Simulation summary

At the r²SCAN level, Ca3La2Te2O12 in P21/c, monoclinic shows a density of 5.29 g/cm³, an energy above competing phases of 26 meV/atom and a cohesive energy of 5.43 eV/atom.
According to r²SCAN, Ca4SnGe in P21/m has a density of 3.25 g/cm³, an energy above competing phases of 7 meV/atom and a cohesive energy of 3.32 eV/atom.
At the r²SCAN level, CeBiMg2Mo6O24 in P21, monoclinic shows a density of 3.63 g/cm³, an energy above competing phases of 39 meV/atom and a cohesive energy of 5.54 eV/atom.
At the r2SCAN+rVV10 level, Y12Bi3PdSe8 in C2/m, monoclinic shows a density of 6.59 g/cm³, an energy above competing phases of 17 meV/atom, a cohesive energy of 5.29 eV/atom and a states at Fermi level of 0.29 per eV per atom.
At the r2SCAN+rVV10 level, barium borate in P21/c, monoclinic shows a density of 4.53 g/cm³, an energy above competing phases of -18 meV/atom and a cohesive energy of 6.70 eV/atom. As measured, BaB2O4 (β, R3c) has a density of 3.85 g/cm³ (single crystal).
According to r2SCAN+rVV10, KNbTe2 in P-6m2, hexagonal has a density of 5.77 g/cm³ and a cohesive energy of 3.97 eV/atom.
At the r²SCAN level, GdGe39AsTe7Se32 in P1, triclinic shows a density of 5.29 g/cm³, an energy above competing phases of 84 meV/atom and a cohesive energy of 3.37 eV/atom.
According to r²SCAN, Ca2Cu9Ti8Ru4O36 in Immm has a density of 5.56 g/cm³, an energy above competing phases of 12 meV/atom, a cohesive energy of 5.53 eV/atom and a states at Fermi level of 0.15 per eV per atom.
According to HSE, Ca7La16ZnSn8O48 in P-1, triclinic has a density of 6.26 g/cm³.
At the GGA-PBEsol level, TaPtGa in F-43m, cubic shows a density of 13.75 g/cm³ and an energy above competing phases of -19 meV/atom.
At the r²SCAN level, HfSn2O4 in P42/mbc, tetragonal shows a density of 6.62 g/cm³, an energy above competing phases of 79 meV/atom and a cohesive energy of 5.82 eV/atom.
According to r²SCAN, Zn3Ga4Ge6N14 in P3, trigonal has a density of 5.84 g/cm³, an energy above competing phases of 31 meV/atom and a cohesive energy of 4.28 eV/atom.
At the r²SCAN level, NaSr2YRu4Si4 in P4/mmm, tetragonal shows a density of 5.06 g/cm³, an energy above competing phases of -1 meV/atom, a cohesive energy of 5.12 eV/atom and a states at Fermi level of 0.39 per eV per atom.
According to r²SCAN, NaSc30Se45 in C2/m, monoclinic has a density of 4.30 g/cm³, an energy above competing phases of 39 meV/atom, a cohesive energy of 5.02 eV/atom and a states at Fermi level of 0.17 per eV per atom.
According to r²SCAN, Ba2HfZrO6 in Fm-3m, cubic has a density of 7.22 g/cm³, an energy above competing phases of 0 meV/atom and a cohesive energy of 6.94 eV/atom.
At the r2SCAN+rVV10 level, NaLiAl2Te4 in I-4, tetragonal shows a density of 3.88 g/cm³, an energy above competing phases of 21 meV/atom and a cohesive energy of 3.33 eV/atom.
According to r²SCAN, Ti12AgC8O8 in R-3m, rhombohedral has a density of 4.43 g/cm³, an energy above competing phases of 160 meV/atom, a cohesive energy of 6.71 eV/atom and a states at Fermi level of 0.14 per eV per atom.
According to r²SCAN, thortveitite-type scandium pyrogermanate in C2/m, monoclinic has a density of 4.20 g/cm³, an energy above competing phases of 11 meV/atom and a cohesive energy of 6.01 eV/atom.
According to r2SCAN+rVV10, YGeCl in P4/nmm has a density of 5.17 g/cm³, an energy above competing phases of 90 meV/atom, a cohesive energy of 4.83 eV/atom and a states at Fermi level of 0.16 per eV per atom.
At the r²SCAN level, Hf3Ni2Ge3 in Cmcm, orthorhombic shows a density of 11.38 g/cm³, an energy above competing phases of 36 meV/atom, a cohesive energy of 5.74 eV/atom and a states at Fermi level of 0.44 per eV per atom.
At the r²SCAN level, germanium arsenide in C2/m, monoclinic shows a density of 4.91 g/cm³, an energy above competing phases of -13 meV/atom and a cohesive energy of 3.44 eV/atom. Measurements on GeAs (C2/m) find a density of 5.37 g/cm³ (SiAs type, directly measured density).
According to r2SCAN+rVV10, Ni2Zr25Br48 in R3m has a density of 5.59 g/cm³, an energy above competing phases of 71 meV/atom and a cohesive energy of 4.47 eV/atom.
At the r²SCAN level, TlGa12As13 in R3, rhombohedral shows a density of 5.53 g/cm³, an energy above competing phases of 15 meV/atom and a cohesive energy of 3.23 eV/atom.
According to r2SCAN+rVV10, Li2Ga2Ge2Si8Se3 in P-3m1, trigonal has a density of 3.51 g/cm³, an energy above competing phases of 38 meV/atom and a cohesive energy of 4.14 eV/atom.
At the r²SCAN level, NiPt6Ga2 in C2/m, monoclinic shows a density of 17.24 g/cm³, an energy above competing phases of 66 meV/atom, a cohesive energy of 5.31 eV/atom and a states at Fermi level of 0.59 per eV per atom.
According to r²SCAN, GeO(SeO4) in C2/c, monoclinic has a density of 4.54 g/cm³, an energy above competing phases of 115 meV/atom and a cohesive energy of 3.95 eV/atom.
At the r²SCAN level, Zr2TaSi2 in Cmmm, orthorhombic shows a density of 7.96 g/cm³, an energy above competing phases of 73 meV/atom, a cohesive energy of 6.54 eV/atom and a states at Fermi level of 0.41 per eV per atom.
According to r²SCAN, PtTi2O6 in P42/mnm, tetragonal has a density of 6.73 g/cm³, an energy above competing phases of 25 meV/atom and a cohesive energy of 5.97 eV/atom.
According to r²SCAN, MgAuGa2 in P63mc, hexagonal (no spin) has a density of 8.11 g/cm³, a cohesive energy of 2.88 eV/atom and a states at Fermi level of 0.301 per eV per atom.
According to r²SCAN, Zr2CoAl3 in P63/mmc has a density of 5.37 g/cm³, an energy above competing phases of 3 meV/atom, a cohesive energy of 5.04 eV/atom and a states at Fermi level of 0.41 per eV per atom.
At the r²SCAN level, Ge5As4 in Pnma, orthorhombic shows a density of 3.22 g/cm³, an energy above competing phases of 20 meV/atom and a cohesive energy of 3.47 eV/atom.
According to r²SCAN, Pd27Te5 in F-43m has a density of 11.35 g/cm³, an energy above competing phases of 27 meV/atom, a cohesive energy of 3.98 eV/atom and a states at Fermi level of 0.62 per eV per atom.